crystal & case & method & remark & result \\
\hline
baddeleyite-type hafnium(IV) oxide & substitutional Pb on the Hf site, total magnetic moment 0 μB for q = 0 and 1 μB for q = -1 & HSE06 & one charge is never the lowest (negative U); such energies were too low in their lab check & vertical PL energy, conduction band electron captured by the defect at q = 0 1.17 eV; E_opt (vertical), electron photoionization to the conduction band from charge -1 3.51 eV \\
CCO* → CO* + C* on Mo(111) & - & rev-vdW-DF2 & - & length of the breaking C-C bond at the TS 2.15 Å; magnitude of the imaginary frequency at the transition state in the rigid-slab approximation 78 1/cm; Bader charge on the adsorbate in the transition state (net) -1.96 e; E_ZPE(TS) − E_ZPE(IS) -0.05 eV \\